Simulation summary

RuCl2(CO)3* dissociation into RuCl2(CO)2* and CO* on Cl-precovered Ru(0001) (3.9 Cl/nm²), 1.02 nm² cell by optB88-vdW//rev-vdW-DF2 (remark: the same calculation in rev-vdW-DF2 missed its lab check on clean surfaces' barriers; the saddle has no imaginary mode on a rigid slab; the layer rearranges into a higher form than its reference, and a lower one may exist) → ΔETS relative to the clean surface (gas-phase reference for both) 0.76 eV